First-principles data

Q: What does r2SCAN+rVV10 give for Sb2 cluster on Pt(111) (lowest flat-lying form) (remark: the program warned about an electronic state)?
A: The d_min(Sb-Sb) in the cluster is 3.35 Å, the d_min(Pt_surf) is 2.53 Å, the Bader net charge on the supported cluster (positive = electron-deficient) is 1.44 e, the net spin magnetisation of the cluster by Hirshfeld partitioning is 0.0 Bohr magnetons and the cluster–substrate binding energy excluding the relaxation of the detached cluster (positive = bound) is 8.36 eV.

Task: estimate the r2SCAN result for a Ti–N defect pair (Ti_Zr–N_O) in monoclinic ZrO2 (charge +4, at a 3-fold site of O, C1 symmetry).
Answer: interatomic distance d_N–O from the defect N, averaged over 2 adjacent O atoms 1.362 Å and net spin magnetic moment 1 Bohr magnetons

Q: What does PBEsol give for substitutional Au (Al site) at the 1/2⟨110⟩ dislocation of 60° character in cubic Al in Fm-3m (Burgers vector 1/2⟨110⟩, line along ⟨110⟩, glide plane (111), one defect per 8.5 Å of line)?
A: The bulk value of the shortest Au bond length is 2.83 Å and the Löwdin charge of Au in the bulk is 0.76 e.

Q: What does r2SCAN on HSE06 geometries give for a vacancy–Ga defect pair (V_Al–Ga_Al) in w-AlN (charge 0, spin 3/2, about Cs symmetry, nucleus: Al with 4 N at 1.86 to 1.89 Å, 1.86 Å from the atom with the most spin, mean of 2 alike, the higher in isotropic coupling's size of 2 such)?
A: The e²qQ/h of ²⁷Al is -2.73 MHz and the Voronoi spin population of the atom is -0.002 electrons.

Q: What does harmonic transition-state theory on r2SCAN+rVV10//rev-vdW-DF2 give for the reaction Al(N(CH3)2)(dmap)* → Al(dmap)* + N(CH3)2* on Al/Cu-terminated θ-CuAl2(101) (dmap: 1-dimethylamino-2-propoxide) (remark: the same calculation in rev-vdW-DF2 missed its lab check on barriers)?
A: The 200 °C forward rate constant, log10(k/s⁻¹) is 5.2, the 300 °C forward rate constant, log10(k/s⁻¹) is 6.8, the 400 °C forward rate constant, log10(k/s⁻¹) is 7.9 and the log10(k_rev/s⁻¹) at 300 °C, per site at unit coverages is 5.2.

Task: estimate the r2SCAN-D4/SMD//B3LYP-D4 with no outer waters result for the aqueous conversion of [TiF2(OH)2(H2O)2]⁻ (distorted octahedral, doublet) to [TiF2(OH)2(H2O)]⁻ (trigonal bipyramidal, doublet) (balanced by liquid water) (remark: not checked against measurements).
Answer: Gibbs energy change under standard-state conditions at 25 °C -0.4 kJ mol⁻¹

Task: estimate the r2SCAN result for a Zn atom (bonded to 4 O; 3.27 Å from the defect) at interstitial H (charge -1; as a hydroxyl; nearest metals Zn at 2.6 Å, In at 2.6 Å, In at 2.9 Å, In at 2.9 Å and In at 3.0 Å) in amorphous multicomponent oxide with In, Ga and Zn cations in a mole ratio of 2:1:2 (remark: not checked against measurements; a learned potential made the glass; it may ionize in a larger cell; metals trap two of the electrons, and in HSE06 such forms are almost never as stable as charge +1; without the cell's charged background, about 0.2 eV higher per unit of positive charge; with the core hole its sign may differ).
Answer: initial-state contribution to the Zn 1s binding energy shift from the average over Zn atoms in the defect-free film -0.61 eV and initial-state Zn 1s core-level shift (CLS) from the same atom's binding energy in the pristine structure -0.15 eV

Task: estimate the r2SCAN+rVV10 result for an O atom (bonded to 2 O) of intact adsorbed O3 on bare Co(0001) slab (coverage 1.19 per nm²) (remark: at best metastable, as a reacted form is lower).
Answer: r(O-O) 1.39 Å and height relative to the topmost heavy atom of the surface before adsorption 2.8 Å

Task: estimate the PBEsol result for random substitution of tungsten by ruthenium in cubic W in Im-3m (6.0 per 100 lattice sites).
Answer: shortest Ru–Ru distance 2.85 Å, closest Ru···W contact 2.62 Å and shortest W–W distance 2.65 Å

Task: estimate the DD-PBE0 on HSE06 geometries result for substitutional Ag (Ag_Si) in Si-I (charge +1, spin 1, about Cs symmetry, nucleus: Si with 4 Si at 2.35 to 2.38 Å, 6.75 Å from the atom with the most spin, mean of 2 alike) (remark: the ground state is unsure).
Answer: Voronoi spin population of the atom 0.021 electrons

Task: estimate the optB86b-vdW result for a 6-layer stack of BN in Ab Ca Ab Bc Ab Bc stacking (sites lettered from the bottom, anions in capitals) (remark: not checked against measurements).
Answer: difference in mean electrostatic potential at the atomic sites (layer 2 minus layer 1, counted from the bottom) -112.7 mV, difference in mean electrostatic potential at the atomic sites (layer 3 minus layer 2, counted from the bottom) 141.8 mV, difference in mean electrostatic potential at the atomic sites (layer 4 minus layer 3, counted from the bottom) 140.1 mV, difference in mean electrostatic potential at the atomic sites (layer 5 minus layer 4, counted from the bottom) -135.5 mV and difference in mean electrostatic potential at the atomic sites (layer 6 minus layer 5, counted from the bottom) 112.5 mV

Q: What does harmonic transition-state theory on optB88-vdW//rev-vdW-DF2 give for the cleavage of SiH3CH3* into SiH2CH3* and H* on the (100) face of Co/Si-terminated CoSi predosed with 1.3 iPr-amd per square nanometre (1.56 nm² cell, iPr-amd: N,N'-diisopropylacetamidinate) (remark: the same calculation in rev-vdW-DF2 missed its lab check on clean surfaces' barriers)?
A: The log10(k_rev/s⁻¹) at 300 °C, per site at unit coverages is 8.4 and the log10 of the reactive uptake coefficient at 300 °C, excluding site blocking by the layer is 0.0.